According to r²SCAN+rVV10, a surface Ir atom (bonded to 9 Ir, and to O of the adsorbate; level with the adsorbate-free surface's top heavy atom; one of 2 alike) beside the adsorbed product of the step Cu(acac)2 → Cu(acac)* + acac* on pristine Ir(111) (surface coverage 0.98 nm⁻²) (remark: the product may have lower forms) has a shortest Ir-Ir bond distance of 2.68 Å, a maximum Ir–Ir bond length of 2.76 Å and a bond length between surface Ir and adsorbate O of 2.14 Å.